Formula; Space group; System; Theory; Remark; N(E) within ~0.4 eV of EF [states/eV per atom]
ScRu6P4; P-6m2; neutral P vacancy (9-fold site), 33-atom cell; r²SCAN+SOC; -; 0.616
Sc8As3PTe3; R-3m; neutral Sc-site vacancy (5-fold site), calculated in a cell of 30 atoms; HSE; doubtful: the average over energy may be far from the value at the Fermi level itself, and can even change the other way; 0.430
RuWTi2; P4/mmm; neutral Ru-on-W antisite, calculated in a cell of 32 atoms; r²SCAN+D3(BJ); -; 0.707
AlCuIrZr; F-43m; neutral Ir-site vacancy, calculated in a cell of 32 atoms; GGA-PBEsol; -; 0.585
V4Cr3Ir; P4/mmm; Zr substituting for V, 1 in 16; HSEsol; -; 0.465
Y3Al2S6; C2/m; -; LAK; -; 0.473
orthorhombic Mo2C; -; B at the C position, 1 out of 8; r²SCAN; -; 0.534
Pd7SiAl8; Fd-3m; far configuration; AM05; -; 0.276
CuAuRh2Mg4; R-3m; neutral Au-site vacancy, calculated in a cell of 32 atoms; HSE; -; 0.309
Hf7TiC6N2; Cm; B substituting for N (site 2 of 2), 1 in 4; GGA-PBEsol; doubtful: it relaxed to a cell whose proportions differ from the given one's by over 8%; 0.161
Zn15Rh; P312; neutral Zn-site vacancy (site 2 of 5), calculated in a cell of 48 atoms; r²SCAN+SOC; -; 0.250
La2MgGe2; P4/mbm; neutral interstitial La, calculated in a cell of 30 atoms; vdW-DF; -; 0.460